Q: What does DLPNO-CCSD(T)/CBS//B3LYP-D4 plus ωB97M-V/SMD solvation with no outer waters and a literature proton hydration energy give for the aqueous equilibrium [Cd(H2PO4)(H2O)5]⁺ ⇌ [Cd(HPO4)(H2O)5] + H⁺ (ligand, in any protonation state: phosphate) (remark: the same calculation in ωB97M-V/SMD missed its lab check; the method's mean absolute error on like measurements is 4.4 log units)?
A: The ionisation constant pKa at 25 °C is 8.2.

Task: estimate the scalar-relativistic Hartree-Fock result for the isolated neutral O–Rb diatomic system (lowest electronic state found, relative to the separated-atom limit) (remark: not checked against measurements).
Answer: interaction energy at a separation of 1 Å 46.54 eV, interaction energy at a separation of 1.1 Å 28.56 eV, interaction energy at a separation of 1.2 Å 18.07 eV, interaction energy at a separation of 1.3 Å 11.87 eV, interaction energy at a separation of 1.4 Å 8.046 eV and interaction energy at a separation of 1.5 Å 5.448 eV

Task: estimate the ωB97X-D3(BJ) result for B(CH3)3 + AlH3 → BH(CH3)2 + AlH2(CH3) (gas-phase ligand exchange).
Answer: change in entropy from reactants to products at 298 K and 1 bar 33.2 J/(mol K) and ΔZPVE from reactants to products 2.9 kJ mol⁻¹

Task: estimate the ωB97M-V/SMD//B3LYP-D4 result for the first transition state in the aqueous cleavage of the Si-O bond of Si(CH3)2(OH)-OH (a cluster model of a low-k organosilicate) by HF2⁻ (3 further explicit waters, etchant at 1 mol/L, associative path; at this point: Si-F forms and H transfer).
Answer: Wiberg bond index (WBI) for the Si-O bond to the departing group 0.58, intrinsic atomic orbital partial charge on the central silicon atom 1.70 e, partial charge on the leaving oxygen from intrinsic atomic orbital analysis -0.83 e and Wiberg bond order of the Si–F bond being formed 0.18

Task: estimate the HSE06 result for the Fe interstitial in alpha-aluminum oxide (charge +1, spin 3/2, about Ci symmetry, nucleus: Al with 6 O at 1.84 to 1.97 Å, 3.68 Å from the atom with the most spin, mean of 2 alike).
Answer: N↑ − N↓ in the atom's Voronoi cell 0.002 electrons and N_p↑ − N_p↓ in the atom's PAW sphere 0.001 electrons

Task: estimate the rev-vdW-DF2 result for substitutional Ge at a site 3.7 Å below the Cu(110) surface.
Answer: height of Ge relative to the top atomic plane of the clean surface -3.72 angstrom, Ge offset from the lattice site 0.02 angstrom, shortest Ge–Cu distance 2.56 angstrom, net Bader charge of Ge 0.03 e and largest atomic displacement in the host lattice 0.09 angstrom

Task: estimate the r2SCAN + a Boltzmann size-effect model result for L12 scandium trialuminide (Pm-3m) (single-crystalline, (001) top surface, in-plane current with I ⟂ [100], specularity parameter p = 0 at all surfaces) (remark: not checked against measurements; its bulk resistivity comes from a calculation that missed its lab check).
Answer: resistivity at 295 K for a film thickness of 5 nm 18.4 μΩ·cm, resistivity at 295 K for a film thickness of 10 nm 12.9 μΩ·cm and resistivity at 295 K for a film thickness of 20 nm 9.65 μΩ·cm

Q: What does scalar-relativistic LDA give for the isolated neutral S–Ru diatomic system (lowest-energy electronic solution found, head-on encounter, energy as E_CM) (remark: not checked against measurements)?
A: The distance of closest approach r_0 at E = 1000 eV is 0.543 angstrom and the distance of closest approach r_0 at E = 3000 eV is 0.3715 angstrom.

Q: What does optB86b-vdW give for a 4-layer stack of InSe in AbbA CaaC AccA CaaC stacking (sites lettered from the bottom, anions in capitals) (remark: not checked against measurements)?
A: The lattice parameter fixed to that of the isolated monolayer is 4.022 angstrom, the interlayer binding energy E_b per interface is 18.61 meV Å⁻², the potential step (top vacuum minus bottom vacuum) is 5.8 mV and the out-of-plane polarization P_2D (positive upward) is 0.051 pC/m.

Q: What does ωB97M-V//ωB97X-D3(BJ) give for gaseous SeHMe (name: hydrido(methyl)selenium)?
A: The Se 4p character of the orbital vacated on vertical ionization is 95 % and the r_rms (ionized orbital, vertical ionization) is 1.4 angstrom.

Q: What does LDA give for (Be, Ta) co-doped rutile TiO2 with 1 Be and 2 Ta on Ti sites in 8 formula units (lowest-energy configuration found, relaxed to zero stress, space group Cm, parent rutile axes with a ≤ b) (remark: the same calculation in PBEsol on the r2SCAN+rVV10 structure missed its lab check; the rutile cell is partly reconstructed)?
A: The electronic contribution to the permittivity along a is 6.03, the ε_∞ (E ∥ b) is 6.28 and the optical dielectric constant along the c axis is 6.83.

Q: What does DD-RSH-CAM give for Pt on the Ta site in B-tantala?
A: The distance between Pt and its nearest neighbor O in the 0 charge state is 1.91 angstrom, the Δr(Pt) from the lattice site, q = 0 is 0.18 angstrom, the distance between Pt and its nearest neighbor O in the -1 charge state is 1.93 angstrom, the Δr(Pt) from the lattice site, q = -1 is 0.18 angstrom, the distance between Pt and its nearest neighbor O in the -2 charge state is 1.96 angstrom and the Δr(Pt) from the lattice site, q = -2 is 0.17 angstrom.

Task: estimate the r2SCAN on r2SCAN+rVV10 geometries result for a surface Ru atom (bonded to 9 Ru, and to Cl and Ta of the adsorbate; level with the adsorbate-free surface's top heavy atom) beside the adsorbed product of the step TaCl5 → TaCl4* + Cl* on bare Ru(0001) (coverage 0.99 per nm²) (remark: the product may have lower forms).
Answer: atoms-in-molecules (AIM) charge on Ru in the ground state 0.02 e and final-state Bader charge of Ru, including the core-hole charge -0.26 e

Task: estimate the ωB97M-V/C-PCM//B3LYP-D4 with no outer waters and a literature proton hydration energy result for the acid dissociation [Sn(OH)2(H2O)] ⇌ [Sn(OH)3]⁻ + H⁺ in water (remark: the same calculation in ωB97M-V/SMD missed its lab check).
Answer: ionisation constant pKa at 25 °C 7.3

Task: estimate the harmonic transition-state theory on r2SCAN+rVV10//rev-vdW-DF2 result for the reaction Pt(CH3)2(cod)* → Pt(CH3)2* + cod* on Si-terminated PtSi(011) (axes b < a < c) (cod: 1,5-cyclooctadiene) (remark: the same calculation in rev-vdW-DF2 missed its lab check on barriers; a pose with a barely broken bond is lower; it probably has a faster way to split; DFT didn't follow the whole path; the saddle is mainly another motion than the bond's breaking).
Answer: log₁₀(k_−1/s⁻¹), reverse step, per site with θ = 1 for each reacting adsorbate, T = 300 °C -6.4

Q: What does CCSD(T)//ωB97X-D3(BJ) give for the gas-phase electron-impact dissociative ionization e + RuF4 → RuF3⁺ + F + 2e (remark: not checked against measurements; a ground state's spin is unsure)?
A: The thermodynamic threshold (T = 0 K) is 14.19 eV.

Task: estimate the ωB97X-D3(BJ) result for the transition state of the gas-phase reaction Ru(C2H5)Cp(CO) + Si(OH)(OSiH3)3 → RuH(OSi(OSiH3)3)(C2H5)Cp(CO) (singlet path; second reactant: a molecular model of a lone silanol; surface modeled: silica).
Answer: breaking H–O bond length 1.39 angstrom, H–O Mayer BO (bond being broken) 0.25, length of the forming Ru–H bond 1.61 angstrom, Mayer bond order of the incipient Ru···H bond 0.60, length of the forming Ru–O bond 2.15 angstrom and Mayer bond order of the incipient Ru···O bond 0.39

Q: What does rev-vdW-DF2 on r2SCAN+rVV10 geometries give for one N2 molecule interacting with a free-standing graphene sheet with a ring hexavacancy whose 6 edge atoms are each bonded to one H atom (remark: r2SCAN+rVV10 missed its lab check on the few such cases measured)?
A: The physical adsorption energy (negative = energetically favorable) is -0.136 eV.

Task: estimate the r2SCAN result for F on the O site in MgO (magnesium oxide) (ground-state configuration in each charge state) (remark: not checked against measurements).
Answer: ΔV_rel (q = +1, E_F = E_V) 2.1 Å³, Ω_rel for q = +1 with E_F at the conduction-band minimum 11.9 Å³, formation energy shift per percent of tensile biaxial (001) strain, q = +1, at E_F = E_V -30 meV/% and strain coefficient of the formation energy for uniaxial stress along [110], tension positive, charge state q = +1, E_F = VBM -14 meV/%

Task: estimate the PBE0-D3(BJ)//ωB97X-D3(BJ) result for the formation of the ZnBr⁺/Br⁻ ion pair in electron collisions with free ZnBr2 molecules (remark: not checked against measurements).
Answer: thermodynamic threshold (T = 0 K) 9.25 eV

Q: What does RPA@PBEsol//r2SCAN+rVV10 give for HBr on the fully Si–H terminated Si(111) surface (molecularly adsorbed at 0.87 per nm²) (remark: not checked against measurements)?
A: The adsorption energy E_ads (negative = exothermic) is -0.08 eV.

Task: estimate the PBE0-D3(BJ)//ωB97X-D3(BJ) result for the gas-phase dissociative ionization e⁻ + SnMe2(OH)2 → SnMe2(OH) + OH⁺ + 2 e⁻ (remark: not checked against measurements).
Answer: thermodynamic threshold (T = 0 K) 16.86 eV

Q: What does r2SCAN+rVV10 give for the band of the O-H stretch of hydrogen-bonded OH bonded to Ga (one mode per cell) on GaN(0001) surface with 75% of the surface Ga sites terminated by OH and 25% by H2O (supercell cross-section 1.0 nm²) (remark: the slab has an unscreened polarization field)?
A: The mean bond distance of the stretching bonds is 0.972 angstrom, the Cartesian force constant of the bonded pair projected onto the bond axis is 45.8 eV/Å² and the hydrogen-to-oxygen distance in the hydrogen bond is 2.16 angstrom.

Q: What does optB88-vdW//rev-vdW-DF2 give for the surface reaction MoF6(ads) + H(ads) → MoF5(ads) + HF(ads) on Mo(321) bearing 10.8 preadsorbed H per nm² (cell cross-section 1.11 nm^2) (remark: the same calculation in rev-vdW-DF2 missed its lab check on clean surfaces' barriers; the barrier may be too low, as DFT didn't follow the whole path; only an estimate, as no saddle converged; the clean surface's value is doubtful)?
A: The ΔE_a,app (covered − clean), with gas-phase reference states is 2.26 eV.